Formula, Method, Result
Cc Ga2Se3(010) on R-3m MgAl2Se4(0001), r2SCAN+rVV10, work of separation (WoS) 0.18 J/m^2; shortest film–substrate distance 3.54 angstrom; interface dipole potential step ΔV 0.08 eV
P63/mcm Ti5Si3(10-10) on P213 PtAl(100), r2SCAN+rVV10, work of separation (WoS) 3.69 J/m^2; shortest film–substrate distance 2.40 angstrom; contact potential difference (CPD) -0.49 eV